Computed values

With rev-vdW-DF2, we obtain for the reaction Ru(CH2CHCHCH2)(PhEt)* → Ru(CH2CHCHCH2)* + PhEt* on Ru(10-15) precovered with 5.9 NH per nm² (1.69 nm² cell, PhEt: ethylbenzene) (remark: the barrier may be far too high, as the path may not begin at the reactant's lowest pose; the layer rearranges into a higher form than its reference, and a lower one may exist; the search may have missed a lower arrangement of the layer) a Ru-C distance in the transition state (breaking bond) of 2.39 Å, a magnitude of the transition state's imaginary frequency (rigid slab) of 109 cm-1, a net Bader charge on the adsorbate in the transition state of -0.57 e and a zero-point correction to the forward barrier of -0.03 eV.